formula, space group, functional, net magnetization [μ_B/atom]
tetragonal AlCuNi2, P4/mmm, r2SCAN, 0.00